Computed values

O vacancy adjacent to the Si(001)/SiO$_{2}$ interface in model 3, at a depth of 0.4 Å in amorphous SiO$_{2}$ from interface 1 | HSE06 (remark: one site in one model; shallow levels aren't counted) | thermodynamically stable charge state across the entire band gap of Si: 0.00 e